First-principles data

According to DFT-PBEsol, a single ruthenium impurity atom in triclinic Zr7N8 (P-1) has a heat of solution of Ru on Zr's site of 1.17 eV, a heat of solution of Ru on Zr's site at saturation of 1.17 eV and a change of volume by one atom of Ru on Zr's site of -4.8 Å³.